Computed values

crystal & system & method & remark & result \\
\hline
bare Ru(0001) & ordered monolayer of the phosphonic acid C6H7O3P (R-PO(OH)2 → RPO3H* + ½ H2, R = phenyl), 4.54 molecules per nm², 2 per cell & rev-vdW-DF2 & not checked against measurements & reaction energy per molecule (from the uncoated surface and the gas, negative if favourable) -2.42 eV; reaction energy per area (from the uncoated surface and the gas, negative if favourable) -11.0 eV/nm²; work function of the uncoated surface 5.34 eV \\
amorphous InGa$_{3}$Zn$_{2}$O$_{8}$ with an amorphous Al$_{2}$O$_{3}$ overlayer & O atom (bonded to 1 Ga at 1.90 Å, 2 Zn at 1.97 Å and 1 In at 2.20 Å; 5.8 Å into the amorphous InGa3Zn2O8 from the interface) in a stack & PBEsol ΔSCF on HSE06 geometries & atoms' shifts narrowly missed their lab check; one small model of the interface & core-level O 1s binding-energy shift (relative to the mean line inside the amorphous InGa3Zn2O8) -0.10 eV; initial-state part of the O 1s shift (relative to the mean line inside the amorphous InGa3Zn2O8) -0.01 eV; final-state (screening) part of the O 1s shift (relative to the mean line inside the amorphous InGa3Zn2O8) -0.09 eV \\
breaking of the Ti-O bond in a cluster model of TiO$_{2}$, TiF$_{3}$-OTi(OH)$_{3}$, on reaction with HF$_{2}$⁻ in the aqueous phase & 3 additional explicit H₂O, etchant at 1 mol L⁻¹, path starting with binding of the new group at the metal center & LC-ωPBE-D3(BJ)/SMD//B3LYP-D4 & this method missed its lab check; the change with temperature is unreliable; the metal has fewer neighbors than in many solids, so may react far more easily than its film; the metal may hold too few waters; ωB97M-V's barriers on metals are below measured ones; forms with a further bridge, which can be much lower, were left out & log10 of the Eyring rate per bond in s⁻¹ (80 °C, 1 mol/L of etchant) 6.7 \\
α-cristobalite SiO2(101) with 4.9 single silanols per nm² & gain peak (mostly the O-H stretch of OH bonded to Si; the higher in wavenumber of 2 such) in the infrared difference spectrum (after less before, reacting groups only, field normal to the surface, 20 cm-1 line width) of the step O-H* + SiH2I2 → O-SiH2I* + HI, 1.6 nm² cell & r²SCAN+rVV10 & not checked against measurements; the product may have lower forms & infrared intensity gained (per cell, as that of one line of the same height) 37 km/mol \\
baddeleyite-type HfO$_{2}$ & iron substituting for hafnium (FeHf), charge -2, spin 2, about C1 symmetry, nucleus: O with 2 Hf at 1.96 to 2.05 Å and 1 Fe at 2.09 Å, 2.09 Å from the atom with the most spin & r²SCAN on HSE06 geometries & - & quadrupole coupling eQVzz/h of ¹⁷O 0.44 MHz; net spin on the atom (in its Voronoi cell) 0.047 electrons \\
B2 TlY & geometry optimized at the r²SCAN level & PBEsol + Boltzmann transport with a constant mean free path & the same calculation in r2SCAN missed its lab check & apparent carrier density from the size of the mean Hall coefficient at 295 K 2.14 ×10²² cm⁻³; Hall mobility at 295 K per nm of mean free path 1.57 cm²/(V s) \\
an intermediate of the gas-phase reaction Ru(C2H5)Cp(CO)2 + cyclo[CH2SiH2CH2SiH2] → Ru(CH2SiH2CH2SiH2CH2CH3)Cp(CO)2 & singlet, whose only reacting bonds are the old Ru-C and the new Ru-C; second reactant: a molecular model of a carbosilane ring of two Si; surface modeled: a low-k organosilicate & PW6B95-D3(BJ)//ωB97X-D3(BJ) & not checked against measurements & enthalpy at 298 K relative to the separated reactants 172.1 kJ/mol \\
SiH2OCH3 adsorbed on Si-terminated ZrSi2(021) (axes c < a < b) & - & rev-vdW-DF2 & this method missed its lab check & formation energy (against CH4(g), H2O(g), SiH4(g) and H2(g)) -0.93 eV \\